gallium dangling bond back-bonded to three N atoms with an S atom added, near the interface of Si3N4 on the polar faces of GaN, distance from interface 1 0.6 Å, within GaN, (0001) Ga-face in contact with Si3N4 by HSE06 (remark: one site in one model; shallow levels aren't counted; a lower structure may be missing; the passivant also bonds to other atoms; its rebonding leaves an atom further out short of a bond) → lowest-energy charge state with the Fermi level at the GaN valence band edge 3 e, most stable defect charge when the Fermi energy is at the bottom of the GaN conduction band -1 e